Calculations on a neutral V_Se center (next to 1 Hf and 2 Zr) in Hf₃ZrS₄Se₄ (P2/m) (24-atom cell) with rVV10 (remark: doubtful: the moment doesn't fit the electron count, so bands are partly filled on this k-mesh) yield a net magnetic moment of the simulation cell (spin only) of 1.648 Bohr magnetons and a maximum local spin moment of 0.241 Bohr magnetons.

Calculations on an Ir_Hf center in CdI2-type HfS₂ (1 in 9) with PBEsol+SOC (remark: doubtful: the moment doesn't fit the electron count, so bands are partly filled on this k-mesh) yield a net magnetic moment of the simulation cell (spin only) of 0.565 Bohr magnetons, a maximum local spin moment of 0.177 Bohr magnetons and a maximum absolute local orbital moment of 0.167 Bohr magnetons.

With optB88-vdW, we obtain for a Pb_Li center (next to 1 As, 3 Li and 2 Sb) in Cs₂Li₄AsSb (Pmm2) (1 in 16) (remark: doubtful) a net magnetic moment of the simulation cell (spin only) of 0.120 Bohr magnetons and a maximum local spin moment of 0.032 Bohr magnetons.

Calculations on a Mg_Pt center in L12 VPt₃ (4.17% Mg) with DFT (PBEsol) (remark: doubtful: the k-mesh, or the interpolation on it, may be too coarse) yield a net magnetic moment of the simulation cell (spin only) of 11.47 Bohr magnetons.